Formula	Space group	System	Theory	Result
hexagonal Nb₂CuAl₃	P6₃/mmc	(101̄0) facet, 13.3 Å film	DFT-HSE06	near-Fermi-level density of states (DOS, window half-width ≈ 0.2 eV) 0.313 states/eV per atom
orthorhombic Co₂Pd₂Ni₃	Imm2	(0 1 0) facet, 8.8 Å film	DFT-r2SCAN	surface energy σ 2.20 J/m²
ScAs3S6	P21/m	-	SCAN+rVV10	calculated widest band gap in the vicinity of the Fermi level 0.708 eV; calculated HOMO-LUMO gap 0.708 eV
orthorhombic La₃Ni	Pnma	(1 0 0) facet, 10.5 Å film	DFT-r2SCAN	near-Fermi-level density of states (DOS, window half-width ≈ 0.2 eV) 1.255 states/eV per atom
orthorhombic BaMg₅Ga₂	Immm	-	DFT-PBEsol	formation enthalpy -0.24 eV/atom
rhombohedral In₃GaP₄	R3m	Si_P (site 4 of 8), 1 in 24	DFT-HSE06	substitution energy 2.18 eV
Sr2AgZn4Ga3	P-4m2	neutral Ag-on-Ga antisite (5-fold site), 30-atom cell	GAM	near-Fermi-level density of states (DOS, window half-width ≈ 0.4 eV) 0.430 states/eV per atom
Zn2SnGeW2O12	P-3	-	SevenNet-0 (machine-learned potential)	transverse elastic wave velocity in the polycrystal 3.086 km s⁻¹; Debye temperature (elastic) 461.4 K